Calculated properties

compound & space group & system & method & remark & result \\
\hline
BaMgPt$_{2}$Al(100) slab & #119 & 8.6 Å film & r²SCAN & - & average nearest-neighbor distance 2.671 angstrom; slab thickness between the outermost nuclei 6.659 angstrom; minimum atomic pair distance r$_{min}$ 2.475 angstrom \\
Ni4Au3In2 & C2/m & - & HSE & - & calculated E$_{gap}$ 0.0 eV \\
KAgC$_{2}$ & #123 & - & TM & - & volume 23 A^3/atom \\
BeHg$_{3}$Se$_{2}$Te$_{2}$ & #25 & $\mathrm{Br_{Se}}$ center (next to 4 Hg), 1 in 8 & PET-OMat-S (machine-learned potential) & - & substitution energy -0.3 eV \\
Y2Fe3Al & R-3m & neutral Y vacancy, 24-atom cell & GGA-PBEsol & doubtful & total spin magnetic moment of the cell 17.45 μB \\
TiSi2C3 & P3m1 & (11-20) surface, 6.3 Å film & GGA-PBEsol & - & conduction band minimum below the vacuum level 4.0 eV \\
SrMgPdGe$_{2}$(100) slab & #119 & 8.6 Å film & SCAN+rVV10 & - & WF 3.6 eV \\
Pd$_{9}$Sn$_{2}$Pb & #164 & - & SCAN & - & calculated E$_{gap}$ 0.0 eV \\
MnNi$_{6}$Zn & #123 & $\mathrm{V_{Ni}}^{0}$ center (site 2 of 2), 32-atom cell & r2SCAN+rVV10 & - & density of states N(E) averaged over approximately E$_{F}$ ± 0.4 eV 0.744 states/eV per atom; spin polarization near E$_{F}$ -45.16 %; total spin magnetic moment of the cell 26.51 μB; largest local magnetic moment (spin contribution) 3.643 μB \\
GaAlAsSb & R3m & (11-20) surface, 10.4 Å film & LDA & - & IP 5.0 eV \\
TaIr5 & Cmmm & (010) surface, 17.4 Å film & HSE03 & - & calculated E$_{gap}$ 0.0 eV \\
Ni$_{2}$PtF$_{8}$ & - & (001)-oriented film, about 8 Å thick (on the ordered crystal's own axes), with H for the outermost F & HISS & - & magnetization M 0.4 μ_B/atom \\
CaY$_{2}$In$_{9}$ & #123 & $\mathrm{O_{i}}^{0}$ center, 24-atom cell, from the pure elements & r²SCAN & - & defect formation enthalpy ΔH$_{f}$ -2.7 eV \\
inverse perovskite Sr$_{3}$GeO(100) slab & #62 & 7.1 Å film & HISS+SOC & - & calculated E$_{gap}$ 0.4 eV \\
Y$_{2}$PdGe(110) slab & #11 & 10.0 Å film & optB88-vdW & - & WF 4.4 eV \\
ZrAg$_{4}$ & - & (001)-oriented film, about 14 Å thick ({110} on the underlying cubic axes) & HSE & - & calculated E$_{gap}$ 0.0 eV \\
Nb$_{5}$Ge$_{3}$ & #69 & $\mathrm{Ir_{Ge}}$ center (10-fold site), 1 in 12 & r2SCAN+SOC & doubtful: it includes the strain energy of another functional's geometry & substitution energy 0.6 eV \\
LaRhNiSnAs(100) slab & #129 & 4.3 Å film & GGA-PBEsol & - & density of states N(E) averaged over approximately E$_{F}$ ± 0.2 eV 0.702 states/eV per atom \\
Hf$_{4}$InC$_{2}$As(11$\bar{2}$0) slab & #187 & 6.7 Å film & GGA-PBEsol & - & WF 3.6 eV \\
SrIr$_{2}$SnSb(100) slab & #129 & 6.6 Å film & HSE12s & - & WF 3.8 eV \\
YSc$_{2}$Hf$_{3}$C$_{5}$N & #1 & - & r²SCAN & - & volume 13 A^3/atom \\
Ni8In2Bi & P4/mmm & neutral In vacancy, 44-atom cell & r2SCAN+rVV10 & - & density of states N(E) averaged over approximately E$_{F}$ ± 0.4 eV 0.757 states/eV per atom; spin polarization near E$_{F}$ -32.92 %; total spin magnetic moment of the cell 6.742 μB; largest local magnetic moment (spin contribution) 0.528 μB \\
AgHg$_{2}$AlSe$_{4}$ & #121 & $\mathrm{In_{Hg}}$ center, 1 in 8 & HSE & doubtful: it includes the strain energy of another functional's geometry & substitution energy 0.1 eV \\
AgInHfS4 & Imma & Ge substituting for In, 1 in 4 & vdW-DF2 & - & substitution energy 1.0 eV \\